First-principles data

When the surface reaction SiHI3_ads → SiHI2_ads + I_ads on tetragonal MoSi2(110) terminated by both Mo and Si atoms is calculated with rev-vdW-DF2 (remark: not checked against measurements), the reaction energy (each species adsorbed separately) is -0.62 eV.

When a Pt atom (in C9H15Pt; bonded to 8 C) of the adsorbed product of the step Pt(MeCp)Me3 → C9H15Pt* + H* (Pt(MeCp)Me3 dissociates at a C-H bond of the ring's methyl) on bare Pt(111) slab (adsorption density 0.94 nm⁻²) is calculated with RPBE ΔSCF on r2SCAN+rVV10 geometries (remark: its lab check passed, but had no case like this; the program warned about the relaxation's electronic state; the product may have lower forms; a charge-transfer final state, so the main line may lie higher; less sure for a transition metal in a compound), the core-level Pt 4f7/2 binding energy (from the Fermi level, calibrated to one measured line) is 72.84 eV and the core-level Pt 4f7/2 binding-energy shift (relative to the substrate's own line) is 1.78 eV.

When a loss peak (mostly the Si-H stretch of SiH bonded to three Si) in the infrared difference spectrum (after less before, reacting groups only, field normal to the surface, 20 cm-1 line width) of the step GaCl3(g) → GaCl2* + Cl* (at two bonded surface atoms (bare Si and bare Si)) on otherwise hydrogen-terminated Si(110) surface (A_cell = 1.3 nm²) is calculated with r2SCAN+rVV10 (remark: the product may have lower forms), the harmonic wavenumber is 2145 cm-1.

We ran harmonic transition-state theory on RPBE//rev-vdW-DF2 on the reaction Ru(C6H6)(chd)* → Ru(cyclo[CCHCHCHCHCH])(chd)* + H* on Al-terminated RuAl(100) precovered with 1.9 CH3CH(CH2)CH3 per nm² (1.61 nm² cell, chd: 1,3-cyclohexadiene) (remark: the barrier may be too low, as DFT didn't follow the whole path; may be too fast, as any rise to the separated fragments isn't counted; the reactant is unbound in this method, so this means little) and found that its log10 of the forward rate constant in s⁻¹ (200 °C) is 4.8, its log10 of the forward rate constant in s⁻¹ (300 °C) is 6.2 and its log10 of the forward rate constant in s⁻¹ (400 °C) is 7.2.